Simulation summary

| Compound | Space group | System | Functional | Remark | Result | expt. |
|---|---|---|---|---|---|---|
| TaTiC | R3m | - | DFT-PBE | - | density of states within about 0.2 eV of the Fermi level 0.698 states/eV per atom; mean Fermi velocity 3.493 10⁵ m/s | - |
| SrSn₂Si₂ | P3̄m1 | on the lattice of SrAl2Si2 | DFT-PBE | - | density of states within about 0.2 eV of the Fermi level 0.426 states/eV per atom | - |
| hcp La | P63/mmc | -2.25% biaxial strain in the (10-10) plane | DFT (r2SCAN) | - | density of states within about 0.2 eV of the Fermi level 1.692 states/eV per atom; Drude plasma energy (mean over directions) 4.950 eV; resistivity times mean free path, ρλ (mean over directions) 9.723 10⁻¹⁶ Ω m²; energy relative to the unstrained cell 6.160 meV/atom; mean in-plane stress, positive in tension -1.227 GPa | - |
| hexagonal vanadium diboride | - | - | DFT-PBEsol | - | density of states within about 0.2 eV of the Fermi level 0.391 states/eV per atom; mean Fermi velocity 5.029 10⁵ m/s; Drude plasma energy (mean over directions) 6.165 eV; Drude plasma energy (in the basal plane) 5.882 eV; Drude plasma energy (along c) 6.695 eV; resistivity times mean free path, ρλ (mean over directions) 7.113 10⁻¹⁶ Ω m² | - |
| CoCuIn₂ | Fm3̄m | - | DFT-PBEsol | - | density of states within about 0.2 eV of the Fermi level 0.589 states/eV per atom; mean Fermi velocity 5.457 10⁵ m/s; shear modulus (Hill average) 37.52 GPa; Young's modulus (Hill average) 102.5 GPa; elastic constant C11 149.0 GPa; elastic constant C12 116.3 GPa | - |
| white tin (elemental tin) | - | -1.6% biaxial strain in the (001) plane | DFT-PBEsol | - | density of states within about 0.2 eV of the Fermi level 0.450 states/eV per atom; mean Fermi velocity 12.98 10⁵ m/s; Drude plasma energy (mean over directions) 9.122 eV; Drude plasma energy (in the basal plane) 9.390 eV; Drude plasma energy (along c) 8.562 eV; resistivity times mean free path, ρλ (mean over directions) 8.365 10⁻¹⁶ Ω m² | - |
| TiAl3 | P4/mmm | - | WC | - | density of states within about 0.2 eV of the Fermi level 0.750 states/eV per atom; mean Fermi velocity 3.848 10⁵ m/s | - |
| rock-salt NbC | Fm-3m | - | DFT-PBE | - | density of states within about 0.2 eV of the Fermi level 0.359 states/eV per atom; mean Fermi velocity 8.228 10⁵ m/s; Drude plasma energy (mean over directions) 7.580 eV; resistivity times mean free path, ρλ (mean over directions) 7.064 10⁻¹⁶ Ω m² | - |
| Ti₂TaRu₃ | P4/mmm | - | DFT-PBEsol | doubtful | density of states within about 0.2 eV of the Fermi level 0.528 states/eV per atom | - |
| AuGa2 | Fm-3m | +3% uniaxial strain along [001] | DFT (r2SCAN) | - | density of states within about 0.2 eV of the Fermi level 0.294 states/eV per atom; mean Fermi velocity 11.46 10⁵ m/s; Drude plasma energy (mean over directions) 7.787 eV; Drude plasma energy (in the basal plane) 7.629 eV; Drude plasma energy (along c) 8.094 eV; resistivity times mean free path, ρλ (mean over directions) 10.38 10⁻¹⁶ Ω m² | - |
| Be2Ge | Fm-3m | - | DFT (r2SCAN) | - | density of states within about 0.2 eV of the Fermi level 0.077 states/eV per atom | - |
| C15 CaIr₂ | - | - | DFT-PBEsol | - | density of states within about 0.2 eV of the Fermi level 0.943 states/eV per atom; Drude plasma energy (mean over directions) 3.606 eV; resistivity times mean free path, ρλ (mean over directions) 11.96 10⁻¹⁶ Ω m² | - |
| IrAgCu2 | I-4m2 | - | DFT-PBEsol | - | density of states within about 0.2 eV of the Fermi level 0.706 states/eV per atom; mean Fermi velocity 2.612 10⁵ m/s; elastic constant C11 199.2 GPa; elastic constant C12 213.3 GPa; elastic constant C13 171.4 GPa; elastic constant C33 244.1 GPa | - |
| Cu | Fm-3m | - | DFT (r2SCAN) | - | density of states within about 0.2 eV of the Fermi level 0.285 states/eV per atom; mean Fermi velocity 11.42 10⁵ m/s; Drude plasma energy (mean over directions) 9.268 eV; resistivity times mean free path, ρλ (mean over directions) 6.571 10⁻¹⁶ Ω m² | plasma energy 9.3 eV (optical constants) |
| CaRh₂P₂ | I4/mmm | - | DFT (r2SCAN) | - | density of states within about 0.2 eV of the Fermi level 0.552 states/eV per atom; Drude plasma energy (mean over directions) 2.941 eV; Drude plasma energy (in the basal plane) 2.372 eV; Drude plasma energy (along c) 3.832 eV; resistivity times mean free path, ρλ (mean over directions) 21.98 10⁻¹⁶ Ω m²; resistivity times mean free path, ρλ (in the basal plane) 31.73 10⁻¹⁶ Ω m² | - |
| beta-lithium aluminide | - | -1% uniaxial strain along [110] | DFT-PBEsol | - | density of states within about 0.2 eV of the Fermi level 0.179 states/eV per atom; mean Fermi velocity 5.525 10⁵ m/s; Drude plasma energy (mean over directions) 3.044 eV; resistivity times mean free path, ρλ (mean over directions) 31.53 10⁻¹⁶ Ω m²; energy relative to the unstrained cell 0.335 meV/atom; uniaxial stress, positive in tension -0.805 GPa | - |